| Compound | Symmetry | Method | Surface energy [J/m2] |
|---|---|---|---|
| Ba8 Ga3(401) slab | #12 | r²SCAN+rVV10 | 0.50 |
| Au15 Cu2 In2 Nb1(21-1) slab | #12 | DFT (r2SCAN) | 0.94 |